individual Ir adatom on Cu(111) at +3% (tensile) in-plane biaxial strain / transition-state theory on RPBE with r2SCAN+rVV10's prefactor (remark: not checked against measurements; functionals disagree on its spin; only a scale, as the barrier is under 3 kT) / hopping rate per path in the easiest direction at 100 °C 1.4e+11 s⁻¹ / hopping rate per path in the easiest direction at 250 °C 2.9e+11 s⁻¹ / hopping rate per path in the easiest direction at 400 °C 4.3e+11 s⁻¹
individual Cu adatom on Ru(0001) at +3% (tensile) in-plane biaxial strain / transition-state theory on PBEsol with r2SCAN+rVV10's prefactor (remark: not checked against measurements) / hopping rate per path in the easiest direction at 25 °C 5e+09 s⁻¹ / hopping rate per path in the easiest direction at 100 °C 1.7e+10 s⁻¹ / hopping rate per path in the easiest direction at 250 °C 7.2e+10 s⁻¹